DFT results

Crystal & System & Method & Remark & ¹⁷O NMR quadrupolar coupling parameter C_Q [MHz] \\
\hline
amorphous InGaZnO_x (In/Ga/Zn molar ratio 2/1/2) & O atom (bonded to 1 In and 2 Zn; to 1 In and 3 Zn without the defect; 2.87 Å from the defect) at interstitial H (charge -1; as H on metal; nearest metals Zn at 1.6 Å, In at 2.1 Å, Zn at 2.5 Å, Ga at 2.5 Å and Zn at 3.2 Å) & LAK on r2SCAN geometries & such values missed their lab check; a learned potential made the glass; usually not the lowest form at this charge; includes a lasting rearrangement of the glass; the sign means little, as η is near 1 & -2.63 \\